Simulation summary

Within PBEsol, hafnium replacing niobium at the pure screw (1/2)⟨111⟩ dislocation in niobium metal [Im-3m] (b = 1/2⟨111⟩, line direction ⟨111⟩, defect spacing of 8.5 Å along the line) is found to have a nearest-neighbor distance of Hf at the dislocation core of 2.81 Å, a Löwdin charge on Hf at the dislocation core of -0.05 e, a distance from the dislocation core center to the most stable site of 1.3 Å and a ΔV/V (Voronoi) of its most favorable site in the clean core of 2.8 %.
Hafnium replacing silver at the pure edge (1/2)⟨110⟩ dislocation in elemental silver [Fm-3m] (b = 1/2⟨110⟩, line direction ⟨112⟩, slip plane (111), defect spacing of 9.9 Å along the line) was studied in PBEsol, where its shortest interatomic distance to Hf in the bulk crystal equals 2.88 Å and its q_Löwdin(Hf), bulk equals -0.29 e.